Computed values

Compound  System  Functional  Remark  Lower bound on the orders of magnitude by which uptake is faster on Ru(0001) than on SiOCH at 150 °C  Upper limit of log10 of the uptake rate on Ru(0001) over that on SiOCH at 150 °C
bare Ru(0001) versus methylated amorphous SiO2 (a model of SiOCH), with 2.8 Si-CH3 and 1.4 OH per nm²  initial uptake of (2,4-dimethylpentadienyl)(ethylcyclopentadienyl)ruthenium after the inhibitor butanal (100 Pa; a layer with a one-molecule gap in each cell wherever it stays), precursor supplied at 10 Pa  transition-state theory on r²SCAN+rVV10 (no better than guessing on published processes)  this method missed its lab check on sticking probabilities; first steps on ideal surfaces, not a film's selectivity; one patch of a glass that a learned potential made; the limits are for a further step that takes 1 s or no time; the slab may have a lower form; this approach missed its lab check on selectivity; uptake on Ru(0001) may be too high; uptake on SiOCH may be too low  10.0  11.5